DFT results

1. Y3Ni2Si4 (space group C2/m): r²SCAN first-neighbor distance r(Ni–Si) 2.31 Å, first-neighbor distance r(Y–Si) 2.90 Å
2. Na₃Cu₄S₄ (space group Pbam): r²SCAN first-neighbor distance r(Cu–S) 2.25 Å, first-neighbor distance r(Na–S) 2.85 Å
3. Cs3TlW2S8 (space group P-3m1): r²SCAN+rVV10 first-neighbor distance r(W–S) 2.16 Å, first-neighbor distance r(Tl–S) 3.03 Å, first-neighbor distance r(Cs–S) 3.50 Å
4. Ba₃NiZn₂ (space group Pnma): r²SCAN first-neighbor distance r(Ni–Zn) 2.47 Å, first-neighbor distance r(Ba–Zn) 3.23 Å, first-neighbor distance r(Ba–Ni) 3.28 Å
5. Cu2ZnO4 (space group P-1): r²SCAN first-neighbor distance r(Cu–O) 1.80 Å, first-neighbor distance r(Zn–O) 1.95 Å
6. TiOS (space group P21/m): r²SCAN+rVV10 first-neighbor distance r(Ti–O) 1.93 Å, first-neighbor distance r(Ti–S) 2.38 Å
7. Y₂MgZn₂ (space group Cmmm): r²SCAN closest Zn–Zn contact distance 2.60 Å, first-neighbor distance r(Mg–Zn) 2.90 Å, first-neighbor distance r(Y–Zn) 3.03 Å
8. Ba₂CuWO₆ (space group C2): r²SCAN+U first-neighbor distance r(W–O) 1.88 Å, first-neighbor distance r(Cu–O) 1.96 Å, first-neighbor distance r(Ba–O) 2.69 Å
9. LaTcNiSi2 (space group I-4m2): r²SCAN first-neighbor distance r(Ni–Si) 2.37 Å, first-neighbor distance r(Tc–Si) 2.37 Å, first-neighbor distance r(La–Si) 3.22 Å
10. CeTb2YN4 (space group P2/m): r²SCAN first-neighbor distance r(Ce–N) 2.47 Å, first-neighbor distance r(Tb–N) 2.47 Å, first-neighbor distance r(Y–N) 2.47 Å
11. FeGa₂Se₃S (space group P1): r²SCAN first-neighbor distance r(Ga–S) 2.30 Å, first-neighbor distance r(Fe–S) 2.33 Å, first-neighbor distance r(Ga–Se) 2.41 Å
12. CaGa2Cl8 (space group C2/m): r²SCAN+rVV10 first-neighbor distance r(Ga–Cl) 2.13 Å, first-neighbor distance r(Ca–Cl) 2.72 Å
13. RbSbH₂Br₈ (space group P-1): r²SCAN+rVV10 first-neighbor distance r(H–Br) 1.45 Å, first-neighbor distance r(Sb–Br) 2.57 Å, first-neighbor distance r(Rb–Br) 3.38 Å
14. Sc₈PTe₄S₃ (space group R-3m): r²SCAN first-neighbor distance r(Sc–P) 2.58 Å, first-neighbor distance r(Sc–S) 2.60 Å, first-neighbor distance r(Sc–Te) 2.98 Å
15. La₂Rh₃CuAl₄ (space group P-4m2): r²SCAN first-neighbor distance r(Cu–Al) 2.47 Å, first-neighbor distance r(Rh–Al) 2.47 Å, first-neighbor distance r(La–Rh) 3.29 Å
16. Zr₆MnS₂ (space group P-62m): r²SCAN first-neighbor distance r(Zr–Mn) 2.59 Å, first-neighbor distance r(Zr–S) 2.78 Å
17. PdAu₆Zn₅ (space group Cmmm): r²SCAN first-neighbor distance r(Au–Zn) 2.59 Å, first-neighbor distance r(Pd–Au) 2.79 Å
18. Ta₂PtSe₆ (space group C2/m): r²SCAN+rVV10 first-neighbor distance r(Pt–Se) 2.45 Å, first-neighbor distance r(Ta–Se) 2.60 Å
19. CaAg₂Ga (space group R-3m): r²SCAN first-neighbor distance r(Ag–Ga) 2.70 Å, first-neighbor distance r(Ca–Ag) 3.02 Å
20. Dy2Ru2O7 (space group Fd-3m): r²SCAN first-neighbor distance r(Ru–O) 2.00 Å, first-neighbor distance r(Dy–O) 2.20 Å
21. BaZrSe3 (space group Pnma): r²SCAN+rVV10 first-neighbor distance r(Zr–Se) 2.57 Å, first-neighbor distance r(Ba–Se) 3.29 Å
22. C₇H₇NO (space group P2₁/c): r²SCAN+rVV10 first-neighbor distance r(C–H) 1.08 Å, first-neighbor distance r(C–O) 1.21 Å, closest C–C contact distance 1.37 Å, first-neighbor distance r(C–N) 1.38 Å
23. Zn3Al4Cr2O12 (space group C2/m): r²SCAN+U first-neighbor distance r(Al–O) 1.90 Å, first-neighbor distance r(Zn–O) 1.95 Å, first-neighbor distance r(Cr–O) 1.98 Å
24. SrCmAtO₆ (space group P-31c): r²SCAN first-neighbor distance r(At–O) 2.01 Å, nearest-neighbour distance d(Cm–O) 2.34 Å, first-neighbor distance r(Sr–O) 2.57 Å